Computed values

Task: estimate the r2SCAN ΔSCF on r2SCAN+rVV10 geometries result for a surface Ir atom (bonded to 9 Ir, and to C of the adsorbate; 1.0 Å below the adsorbate-free surface's top heavy atom) beside intact adsorbed CF2 on Ir(111)-(2×2) with 0.25 ML of O in fcc sites (coverage 0.98 × 10¹⁴ cm⁻²) (remark: its lab check passed, but had no case like this; at best metastable, as a reacted form is lower).
Answer: Ir 4f7/2 XPS peak position on a Fermi-referenced binding-energy scale calibrated with one measured line 60.95 eV, Ir 4f7/2 chemical shift referenced to the substrate's own Ir 4f7/2 line 0.14 eV, initial-state term of ΔE_B(Ir 4f7/2) relative to the substrate line -0.24 eV and Ir 4f7/2 core-level shift from the substrate line (final-state part only) 0.38 eV